Simulation summary

r2SCAN+rVV10 gives the reaction O-H* + LaCp3 → O-La(C5H5)2* + CpH (first ligand exchange) on SiO₂(101) (α-cristobalite, 4.9 single silanols/nm²) (1.63 nm² cell) (remark: this method missed its lab check on barriers) an intrinsic activation energy (adsorbed state to transition state) of 0.72 eV, a barrier height measured from the separated reactants of -0.90 eV and a reverse barrier height measured from the adsorbed product state of 0.44 eV.